DFT results

Within BLYP, Ni5PtFeMn (Pmm2, No. 25) is found to have a magnetization M of 1.18 μ_B/atom.